First-principles data

SnCdAsP (space group I2_12_12_1, #24) was studied in DFT (PBE), where its formation energy equals -0.13 eV per atom.

Within DFT (PBEsol), Ni7Co2Fe2Mn (space group P2/m, #10) is found to have a formation energy of -0.06 eV per atom.